compound, space group, system, functional, remark, result
"α-quartz SiO2(0001) with 9.7 geminal silanols per nm², after 6.3 exchanges per nm² of OH for F", -, "one impact of a neutral 50 eV Ar atom, incident along the normal, aimed at a point 0.1 Å from the highest Si atom, on a line that passes 1.10 Å from F 0.1 Å above the top and 1.50 Å from O 0.4 Å below the top, slab at 0 K, at the moment of the greatest force on the projectile", r2SCAN+rVV10 on r2SCAN geometries, "not checked against measurements; one trajectory, not a mean", potential energy relative to the slab at rest and the projectile at infinity 18.52 eV
a-InGaZnO (In:Ga:Zn = 5:1:3), -, "O atom (bonded to 3 In at 2.14 to 2.18 Å), quenched structure 6, no defects", r2SCAN, such values missed their lab check; a learned potential made the glass, C_Q(¹⁷O) 4.22 MHz; η (EFG) 0.42
diamond cubic Si, "Fd-3m, #227", "pair made of aluminum on a lattice site and an iron interstitial defect (Al(Si)–Fe(i)), N↑ − N↓ equivalent to 4 μB at q = +1 and 3 μB at q = 0", HISS, "from an extrapolated curve; such barriers missed their lab check, and real ones can be far lower", "height of the crossing point above the initial-state minimum in the configuration coordinate diagram, hole capture at q = 0 0.11 eV"
Si-terminated IrSi(011) with subsurface interstitial N, -, "axis convention b < a < c, 5.1 N atoms per nm² (4 per cell), most weakly bound atom in the most stable site within the top 2.15 Å below the surface, other atoms of the layer left on the surface", rev-vdW-DF2, "the layer reconstructs the surface, and other reconstructions may be lower; a whole plane shifted sideways, so it may depend on the slab's size; metastable, as a structure with another adatom moved lies lower", "lowest of the three vibrational frequencies of N (host atoms fixed) 499 cm^-1; N vib. freq. (fixed host, 2nd highest of 3 modes) 629 cm^-1; highest of the three vibrational frequencies of N (host atoms fixed) 741 cm^-1"
H_i near the o-Hf0.5Zr0.5O2(100)/a-Al2O3 interface, -, "orthorhombic Hf0.5Zr0.5O2, 0.2 Å from interface 2, O CN = 1 at q = +1, Al CN = 1 at q = -1", HSE06, "one site in one model; the H stays a proton, with its electrons on the stack's own atoms; its depth differs with its charge; this method missed its lab check", effective correlation energy U for defect charge q = 0 -2.55 eV
clean GaN(10-10), -, "band of the antisymmetric Ga-N stretch of N bonded to three Ga and Mo (mixed with the Ga-N stretch of N bonded to three Ga and Mo; the 2nd highest in wavenumber of 3 such; one mode per cell) at the reacting site after the step MoO2Cl2 → MoO2Cl* + Cl*, simulation cell of 1.0 nm²", rev-vdW-DF2, the product may have lower forms, average length of the bonds undergoing the stretching vibration 2.028 Å
"indium gallium oxide (amorphous, 2 In per 1 Ga)", -, "O atom (neighbours Ga at 1.94 Å (which has 5 O), In at 2.13 Å (6 O), In at 2.23 Å (6 O), In at 2.27 Å (6 O)), defect-free, melt-quenched sample 3, broadened by 1 eV, energy scale aligned to the experimental peak of ZnO", LAK with a full core hole on r2SCAN geometries, not checked against measurements; a learned potential made the glass, peak absorption cross section at the oxygen K edge (1st peak out of 2) 1.27 Mb; maximum cross-section σ_max of O K-edge absorption peak 2 of 2 0.52 Mb
Re, "P63/mmc, #194", "free-standing (0001) nanofilm (thickness 2.9 nm), 13 atomic layers thick, [1-100] transport direction, T = 300 K", r2SCAN, not checked against measurements; a lower magnetic state may have been missed, "ballistic conductance divided by width (G_b/W) 40.9 G₀/nm; specific ballistic conductance G_b/A 1.09 ×10¹⁵ S/m²; per-area ballistic conductance ratio (G/A)/(G/A)_bulk 0.982; conductivity ratio σ/σ_bulk assuming equal, constant relaxation times 0.950"
near-interfacial O_i defect in an a-La2O3/a-SiO2 stack, -, "2.0 Å into the amorphous SiO2 from interface 1, bonded to 1 La + 1 O + 1 Si at charge 0, bonded to 2 Si at charge -2", TASK, one site in one model; one charge is only metastable; includes a wider rearrangement of the stack; the defect moves or rebonds away from this site; its depth differs with its charge; the same calculation in HSE06 missed its lab check, defect level (-1/-2) above E_V of a-La2O3 -1.09 eV
anatase TiO2/SnO2 (100) superlattice, -, "3 and 1 cation planes in turn, stress-free, space group Pmma", r2SCAN+rVV10, not checked against measurements, normalised weight w_O at the valence band edge 0.95; titanium character of the conduction-band-edge states 0.98
elementary step SiH3N(CH3)2* → SiH2N(CH3)2* + H* on the Si termination of CoSi2(111) at 9.0 nm⁻² Cl precoverage, -, A = 1.12 nm², r2SCAN+rVV10//rev-vdW-DF2, "the same calculation in rev-vdW-DF2 missed its lab check on clean surfaces' barriers; the surface itself rearranges; the layer rearranges into a higher form than its reference, and a lower one may exist; may include a further rebuilding of the surface; the clean surface was searched harder than the layer; it binds differently on the clean surface; the clean surface's value is doubtful", ΔE_TS relative to the clean surface (gas-phase reference for both) 1.96 eV
"fluorinated alpha-Al2O3(0001), 10.2 F/nm²", -, "ligand transfer F* + AlH(CH3)2 → H* + AlF(CH3)2, which hands H to a top Al atom (originally bonded to 2 O and 2 F), cell area 1.37 nm²", transition-state theory on ωB97M-V//r2SCAN+rVV10, r2SCAN+rVV10 missed its lab check on barriers; a higher saddle may lie on the way; a lower path may exist; the products lie above the transition state; the saddle may be that of another motion; the starting site has a lower form, log10(k/s⁻¹) from the adsorbed state at 150 °C 10.3; log10(k/s⁻¹) from the adsorbed state at 250 °C 10.6; log10(k/s⁻¹) from the adsorbed state at 350 °C 10.8
CuI (110), -, "reaction Cu(py)* + pyridine(g) → Cu(py)2* (py = pyridine) at a top Cu atom (originally bonded to 3 I), cell area 1.52 nm²", HSE06-D3(BJ)//r2SCAN+rVV10, not checked against measurements; a state may be metastable; crowded by its periodic images; includes a rearrangement of the surface, reaction energy of ligand uptake -0.51 eV
InAl3As4, P-43m, "Re on In's site, an ordered alloy", DD-RSH-CAM, -, minimum Re–As interatomic distance in charge state +2 2.41 Å; off-center displacement of Re (charge state +2) 0.02 Å; minimum Re–As interatomic distance in charge state +1 2.41 Å; off-center displacement of Re (charge state +1) 0.02 Å; minimum Re–As interatomic distance in charge state 0 2.41 Å; off-center displacement of Re (charge state 0) 0.02 Å
Ni(tmeda)Cl2* + Al* → Ni(tmeda)Cl* + AlCl* over Ni(111), -, tmeda: tetramethylethylenediamine, harmonic transition-state theory on RPBE//rev-vdW-DF2, no saddle was found on the path; further bonds break past the saddle, "log10(k_f/s⁻¹) at 200 °C, per site at unit coverages 12.0; log10(k_f/s⁻¹) at 300 °C, per site at unit coverages 12.3; log10(k_f/s⁻¹) at 400 °C, per site at unit coverages 12.5; log10 of the reverse rate constant in s⁻¹ at 300 °C, per site at unit coverages -5.2"
the reaction N(CH3)2* → CH3NCH2* + H* on Si-terminated MnP-type RhSi(011) (axes b < a < c) precovered with 12.6 Si per nm², -, 1.58 nm² cell, rev-vdW-DF2, not checked against measurements; the surface itself rearranges; the search may have missed a lower arrangement of the layer, "energy change of the surface reaction, each species adsorbed on its own -0.30 eV"
"thermal ALD of W on W(110) from WOCl4, then HCHO", -, "doses: 10 Pa for 2 s then 100 Pa for 10 s, with 5 s purges", a mean-field microkinetic model on RPBE//rev-vdW-DF2 (worse than guessing on published processes), "this model missed its lab check; saturation is unsure, as dense layers rebuild the surface; no growth of W, with solid C favoured; that may be false, as this functional puts deposition too far uphill; not yet steady", net W gain per ALD cycle at a substrate temperature of 400 °C -0.10 atoms/nm²
"gallium zinc oxide (amorphous, 1 Ga per 2 Zn)", -, "O atom (bonded to 1 Ga and 3 Zn; to 1 Ga and 2 Zn without the defect; 2.96 Å from the defect) at interstitial H (charge -1; as H on metal; nearest metals Zn at 1.6 Å, Zn at 1.7 Å, Zn at 2.9 Å, Zn at 3.1 Å and Ga at 3.2 Å)", r2SCAN, such values missed their lab check; a learned potential made the glass; usually not the lowest form at this charge, C_Q(¹⁷O) -3.87 MHz; η (EFG) 0.55
individual Nb atom on the (111) surface of Au, -, -, transition-state theory on RPBE with r2SCAN+rVV10's prefactor, "the same calculation in r2SCAN+rVV10 missed its lab check on barriers; the adatom is metastable, as it's lower once it enters or rearranges the surface; the prefactor is assumed, and may be tenfold off", "atomic exchange rate per path, adatom with surface atom, at 25 °C 1e+11 s⁻¹"
pristine palladium (111) substrate, -, "C atom (bonded to 2 O and C) of intact adsorbed acetic acid, surface concentration Γ = 0.95 nm⁻²", r2SCAN ΔSCF on r2SCAN+rVV10 geometries, -, "E_B(C 1s) (E_F = 0, calibrated to one experimental line) 287.76 eV"
gas-phase Ti(CH3CH(CH3)O)4 + HI → Ti(CH3CH(CH3)O)3I + CH3CH(CH3)OH, -, -, transition-state theory with Eckart tunneling on ωB97M-V//ωB97X-D3(BJ), "this method missed its lab check on rates; overstated, as the saddle lies below the reactants; another path may be far faster", decadic logarithm of the reaction rate constant in cm³ per molecule per second at 100 °C in the high-pressure limit -10.7; decadic logarithm of the reaction rate constant in cm³ per molecule per second at 200 °C in the high-pressure limit -11.4; decadic logarithm of the reaction rate constant in cm³ per molecule per second at 300 °C in the high-pressure limit -11.8; decadic logarithm of the reaction rate constant in cm³ per molecule per second at 400 °C in the high-pressure limit -12.1
gaseous BCl(NH3), -, name: amminechloroboron, binary-encounter-Bethe (BEB) theory on G0W0 levels//ωB97X-D3(BJ), this method missed its lab check, total electron ionization (EI) cross-section maximum 9.59 Å²
hexagonal La2O3, "P-3m1, #164", "pair made of a substitutional fluorine impurity at the oxygen site and a substitutional germanium impurity at the lanthanum site (F(O)–Ge(La)), charge +1, spin 1/2, on the O site with 6 La at a mean 2.73 Å, about Cs symmetry, nucleus: O with 1 Ge at 1.93 Å and 3 La at 2.50 to 2.58 Å, 1.93 Å from the atom with the most spin", HSE06, this charge is never the stable one, isotropic hyperfine interaction with the oxygen-17 nucleus -103 MHz; A_dip(¹⁷O) (A∥ = A_iso + 2A_dip) -20.2 MHz; C_Q(¹⁷O) -4.59 MHz; quadrupole asymmetry parameter 0.07; Voronoi spin population of the atom 0.139 electrons; local s-channel spin population (PAW-sphere projection) 0.012 electrons
"O-covered Ag(100) at a coverage of 0.8 O atoms/nm², starting from the clean surface", -, "removal of one surface atom as Ag(g), cell area 1.33 nm²", rev-vdW-DF2//r2SCAN+rVV10, not checked against measurements; an upper bound, "E_rem, lowest value among the sites found, any ligands sourced from the surface 3.26 eV"
Cu, "Fm-3m, #225", "ordered alloy with Li substituting for 1 of 16 Cu atoms, Cu15Li, no net charge, symmetry Im-3m, stretched along [110], other stresses zero", r2SCAN, -, strain energy at 8.8% tensile strain 22.0 meV atom⁻¹; strain energy at 10% tensile strain 25.8 meV atom⁻¹
the reaction AlH(Me-amd)* → AlH* + Me-amd* on Al/Cu-terminated θ-CuAl2(101), -, "Me-amd: N,N'-dimethylacetamidinate", rev-vdW-DF2, this method puts whole depositions too far uphill, "energy change of the surface reaction, each species adsorbed on its own 0.29 eV"
polar orthorhombic (Pca21) ZrO2 with Ga on 6.25% of the cation sites and compensating vacancies on 1.56% of the O sites, -, "clamped to the polar phase's (111) plane at +1% biaxial strain, in its own lowest orientation, one quasi-random Zr30Ga2O63 cell", HSE06 on r2SCAN+rVV10 geometries, not checked against measurements, calculated band gap (counting any defect levels) 5.10 eV
amorphous In-Ga-Zn oxide (In:Ga:Zn = 3:2:1), -, "In atom (neighbours O at 2.13, 2.17, 2.17 and 2.22 Å; H at 1.79 Å; nearest metal In at 3.25 Å; 1.79 Å from the defect) at an O vacancy holding one H (charge -1; as H on metal; the missing O was bonded to 2 In, 1 Ga and 1 Zn; nearest metals Ga at 2.1 Å, In at 2.1 Å, Zn at 2.5 Å, In at 2.5 Å and In at 3.6 Å)", HSE06 on r2SCAN geometries, "such values missed their lab check, which had only other elements; a learned potential made the glass; metals trap two of the electrons, and in HSE06 such forms are almost never as stable as charge +1; includes a lasting rearrangement of the glass", C_Q(¹¹⁵In) 386 MHz; η (EFG) 0.61
gas-phase dissociation Zr(vinyl)(NMe2)3⁺ (rearranged) → Zr(NMe2)3 + C2H3⁺, -, -, ωB97M-V//ωB97X-D3(BJ), not checked against measurements, ΔE of dissociation at 0 K 5.11 eV
CoCl2(10-14) with a single extra CoCl2 formula unit, -, "ligand transfer Cl* + Hacac → acac* + HCl, which hands acac to the added Co atom (originally bonded to 4 Cl), cell area 1.49 nm²", transition-state theory on RPBE//r2SCAN+rVV10, r2SCAN+rVV10 missed its lab check on barriers; a higher saddle may lie on the way, log10 of the reaction rate per free site (s⁻¹) from the gas at 1 Torr and 250 °C -4.4; log10 of the reaction rate per free site (s⁻¹) from the gas at 1 Torr and 350 °C -3.8; log10(k/s⁻¹) from the adsorbed state at 150 °C 4.5; log10(k/s⁻¹) from the adsorbed state at 250 °C 6.0; log10(k/s⁻¹) from the adsorbed state at 350 °C 7.0
"Y2O3(111) (bixbyite, clean surface)", -, "C atom (in C2H5O; bonded to 3 H and C) of reacted EtOH (split into C2H5O (on Y) and H (on O)), surface concentration Γ = 0.52 nm⁻²", HSE06 ΔSCF on r2SCAN+rVV10 geometries, "its lab check passed, but had no case like this; other products may be lower", "C 1s binding energy (referenced to the vacuum level of the adsorbate-free surface, calibrated to one measured line) 290.24 eV"
wurtzite AlN, "P63mc, #186", "pair made of a substitutional silicon impurity at the aluminum site and a substitutional titanium impurity at the aluminum site (Si(Al)–Ti(Al)), charge -1, spin 3/2, about C1 symmetry, nucleus: Al with 4 N at 1.80 to 1.90 Å, 3.19 Å from the atom with the most spin", DD-PBE0 on HSE06 geometries, the isotropic part lacks core polarization, ²⁷Al isotropic hyperfine coupling constant 14.9 MHz; ²⁷Al dipolar hyperfine coupling b (A_∥ = a_iso + 2b) 0.79 MHz